First-principles data

At the r2SCAN+rVV10 level, a Ga-on-Si substitution (Ga_Si) in ZnCaSi₂O₆ clinopyroxene (1 in 8) shows a net spin magnetisation per cell of 1 μB and a largest atomic spin magnetic moment of 0.345 μB.